DFT results

The $\mathrm{Zr_{La}}$ defect (site 4 of 5) in YLa$_5$O$_9$ (space group P3m1) (1 in 15) was studied in DFT-PBE, where its a equals 3.883 Å, its c lattice constant equals 18.30 Å, its mean dopant–neighbour distance over the 4 closest atoms equals 2.092 Å and its change in cell volume per atom equals -1.646 %.
A (11-20) film of GaAl2Sb3 (about 9 Å thick ({110} on the underlying cubic axes)) was studied in DFT-PBEsol, where its a equals 7.535 Å, its cell length b equals 10.65 Å, its mean nearest-neighbour (NN) spacing equals 2.652 Å and its separation of the outermost nuclei along the surface normal equals 7.164 Å.
Ge$_4$AlSi$_{27}$ (space group P1) was studied in DFT-r2SCAN, where its a equals 8.676 Å, its cell length b equals 8.679 Å and its c lattice constant equals 10.25 Å.
Ni$_2$CoFe (space group Cm) was studied in DFT-PBEsol, where its a equals 4.252 Å, its cell length b equals 2.454 Å, its c lattice constant equals 8.215 Å, its ρ$_{calc}$ equals 9.131 g/cm^3, its mean nearest-neighbour (NN) spacing equals 2.447 Å and its average distance d$_{avg}$ from Fe to the 12 nearest atoms equals 2.468 Å.
MoReS2Te2 (space group Imm2) was studied in DFT-r2SCAN, where its a equals 7.026 Å, its cell length b equals 7.350 Å and its c lattice constant equals 10.31 Å.
Within PBE+D3(BJ), VW$_3$S$_4$Se$_4$ (space group P-6m2) is found to have an a of 3.216 Å and a c lattice constant of 24.53 Å.
Within DFT-r2SCAN, Ga$_3$AsSb$_2$ (space group I-4m2) is found to have an a of 4.237 Å and a c lattice constant of 17.90 Å.
AlB2-type CrB$_2$ was studied in DFT-PBEsol, where its a equals 2.987 Å and its c lattice constant equals 2.884 Å. Experiment gives it a = 2.974, c = 3.071 Å (ceramic, 298 K, X-ray powder diffraction).